DFT results

formula	symmetry	case	functional	energy relative to the unstrained cell [meV/atom]	mean in-plane stress, positive in tension [GPa]
AgNa2Cl3	Immm, #71	(001) plane strained biaxially by +1%	r2SCAN+rVV10	0.728	0.545